* monoclinic sodium nickel hydride NaNi3H6 [C2/m, monoclinic]: r²SCAN average volume per atom 9 Å³/atom
* tetragonal copper beryllium tin telluride Cu2BeSnTe4 [I-4, tetragonal]: HSEsol calculated min. direct gap 1.09 eV, calculated density 6.04 g/cm^3, energy relative to competing phases -6 meV/atom
* monoclinic Ba2GeSe4 [P2_1/m, monoclinic]: r2SCAN+rVV10 calculated density 5.11 g/cm^3, energy relative to competing phases -46 meV/atom, cohesive energy 4.35 eV/atom
* orthorhombic NbSrO3: r²SCAN calculated density 5.80 g/cm^3, energy relative to competing phases -1 meV/atom, cohesive energy 6.43 eV/atom, DOS at the Fermi level 0.26 per eV per atom
* In4As3P [Pmm2], Li on In's site: a hydrogen-like model (on r2SCAN+rVV10's band mass) (remark: a hydrogen-like estimate) deepest defect level from the nearest band edge (DD-RSH-CAM) 0.07 eV
* trigonal SrAs2O6 [P-31m, trigonal], face: (0 0 1): a search for surface states (r2SCAN) calculated extent of occupied surface states into the band gap 0.36 eV
* orthorhombic HfP2S6 [Fdd2, orthorhombic]: HSE06 calculated energy band gap 3.4 eV
* orthorhombic SrGeSe2 [Pmc2_1, orthorhombic]: HSE06+D3 average volume per atom 25 Å³/atom
* monoclinic Sm3SiS6Cl [P2_1, monoclinic]: HSE06 (remark: 4f levels left out) calculated energy band gap 2.7 eV
* trigonal ordered HgSe0.2S0.8 [P3m1, trigonal], hydrogen at an interstitial site: r2SCAN+rVV10, against HSE06's band edges E_f(H_i⁺, E_F = E_VBM) 0.36 eV
* hexagonal CoSrOSe [P6_3mc, hexagonal]: r2SCAN+rVV10 formation enthalpy -1.8 eV/atom
* orthorhombic chromium manganese boride CrMn2B4 [Immm, orthorhombic]: r²SCAN net spin moment 0.5 μB per atom
* chromium gallium carbide MAX phase, non-spin-polarized: r²SCAN modulus of elasticity in shear 136 GPa, Young's modulus E 333 GPa
* tetragonal cobalt nickel silicide CoNiSi4 [P4/mmm, tetragonal]: r²SCAN calculated density 5.04 g/cm^3, energy relative to competing phases -27 meV/atom, cohesive energy 5.09 eV/atom, DOS at the Fermi level 0.17 per eV per atom
* monoclinic KHTeOF4 [P2_1, monoclinic]: r2SCAN+rVV10 calculated density 3.64 g/cm^3, energy relative to competing phases 0 meV/atom, cohesive energy 3.74 eV/atom
* orthorhombic vanadium gallium nitride V4GaN2 [Cmcm, orthorhombic], neutral nitrogen vacancy, N-rich: r²SCAN defect formation energy 3.0 eV
* monoclinic In2AgSbTe2 [Cm, monoclinic]: HSE06 calculated energy band gap 0.6 eV
* β-divanadium pentoxide: r2SCAN+rVV10 compression modulus 66 GPa; vs measured: V2O5 (Pmmn): bulk modulus = 50 GPa
* 1T-hafnium(IV) sulfide: r2SCAN, of the electrons alone, at long wavelengths refraction index 2.741, birefringence Δn 0.787; vs measured: refractive index = 2.49
* orthorhombic lithium tantalum oxide Li2TaO3 [Immm, orthorhombic]: r²SCAN formation enthalpy -2.6 eV/atom
* monoclinic HgAg2SiSeS3 [Cm, monoclinic]: G0W0 with spin-orbit coupling calculated energy band gap 1.5 eV
* monoclinic In8FeCd7Cs8F48 [Cm, monoclinic]: r²SCAN compression modulus 35 GPa
* NbPt [Pmma], (011) surface: r²SCAN work function φ 4.5 eV
* tetragonal niobium copper silicide Nb4CuSi(201) surface [P4/mcc, tetragonal]: r²SCAN work function φ 3.9 eV